[DFT-PBE] LiMnAsO4 [I-4]: ΔH_f = -1.6 eV/atom
[PW91] Al5 Co4 Ni1 [P4/m] (remark: doubtful: it includes the strain energy of another functional's geometry): ΔH_f = -0.6 eV/atom
[SevenNet-l3i5 (machine-learned potential)] Na2HCl [R-3m]: ΔH_f = -1.0 eV/atom
[DFT-PBE] Al1 Ga1 N1 P1 [R3m]: ΔH_f = -0.4 eV/atom